Calculated properties

We ran DD-RSH-CAM on Sr on Al's site in InAlP2 (P-4m2) (remark: this charge state isn't settled) and found that its shortest Sr–P separation, defect charge +1 is 2.85 Å and its magnitude of the Sr displacement from its lattice site for defect charge +1 is 0.68 Å.